DFT results

crystal & symmetry & case & method & lattice constant a [Å] & lattice constant c [Å] & mean distance from the doped site to its 6 nearest neighbours [Å] & change in volume per atom [%] \\
\hline
CSZr2 MAX phase & P6_3/mmc, no. 194 & Se incorporated on the S sublattice, 1 in 8 & r²SCAN & 3.436 & 12.25 & 2.740 & 0.832 \\